Computed values

crystal  system  functional  magnetic moment within the NH2's atomic spheres (at 6.61 fs) [μB]  magnetic moment within the NH2's atomic spheres (at 14.99 fs) [μB]  magnetic moment within the NH2's atomic spheres (at 26.63 fs) [μB]  magnetic moment within the NH2's atomic spheres (at 44.63 fs) [μB]  magnetic moment within the NH2's atomic spheres (at 67.13 fs) [μB]  magnetic moment within the NH2's atomic spheres (at 95.63 fs) [μB]
β-Si3N4(0001) surface with 6.0 NH2/nm² and 6.0 NH/nm²  recoil ejection of NH2 from the surface, COM kick to NH2 along the outward normal, E_recoil = 5.573 eV, 1 N-Si bond to slab, group's N at depth 0.86 Å from topmost atom, A_cell = 1.50 nm², T = 0 K, one run  r2SCAN molecular dynamics  0.00  0.00  0.00  0.53  0.54  0.55